DFT results

Formula; Space group; Functional; net spin moment [μ_B/atom]
tetragonal Ti5Ir3; P4/mmm, no. 123; r²SCAN; 0.00